DFT results

Compound	Symmetry	Case	Theory	Remark	Maximum zone-center phonon frequency (no LO-TO splitting) [cm^-1]
rhombohedral SrCdAsI	R3̄m, no. 166	under biaxial strain of -1% in the (0001) plane	r2SCAN+D3(BJ)	without LO-TO splitting	187
CaInVF6	P312	-2.25% uniaxial strain along [0001], other dimensions held	HSEsol	without LO-TO splitting	520
rhombohedral ordered GaP₀.₈Sb₀.₂	R3m, no. 160	under an applied pressure of 1.5 GPa	DFT-r2SCAN	without LO-TO splitting	389
D03 triiron aluminide	-	-	EAM (force field)	without LO-TO splitting	324
tetragonal ordered In₀.₅Al₀.₂₅Ga₀.₂₅Se	I4̄2m, no. 121	lattice parameters set to In₂AlGaTe₄ values	PET-MAD-S 1.6 (machine-learned potential)	without LO-TO splitting	346
rhombohedral BaGa intermetallic	R3̄m, no. 166	uniaxial [112̄0] strain of -1.5%	DFT-PBEsol	without LO-TO splitting	219
rhombohedral KMg₂Cd₂Sb₃ (potassium magnesium cadmium antimonide)	R3̄m, no. 166	-	DFT-PBEsol	without LO-TO splitting	295
trigonal GaB₂P₂Sb	P3m1, no. 156	under an applied pressure of 10 GPa	DFT-PBEsol	without LO-TO splitting	781
tetragonal Nb₃IrRu₂ intermetallic	P4/mmm, no. 123	-	DFT-PBEsol	without LO-TO splitting	228
tetragonal YCuOTe	P4/nmm, no. 129	-	r2SCAN+D3(BJ)-ATM	without LO-TO splitting	496
Ca2Sn3O8	C2/m	-1% uniaxial strain along [010]	DFT-PBEsol	without LO-TO splitting	612
Li2TiF6	P-31m	-	PET-MAD-S 1.6+D3(BJ) (machine-learned potential)	without LO-TO splitting	596
orthorhombic NbVIr₂O₈ (niobium vanadium iridium oxide)	Immm, no. 71	-	DFT-PBEsol	without LO-TO splitting	764
rhombohedral Al₆GaN₃As₄	R3m, no. 160	-	SevenNet-l3i5 (machine-learned potential)	without LO-TO splitting	618
hexagonal BaCaOSe	P6₃mc, no. 186	-	DFT-r2SCAN	without LO-TO splitting	546
Sc2AlHg	Fm-3m	on the lattice of Sc2AlIn	DFT (LDA)	without LO-TO splitting	260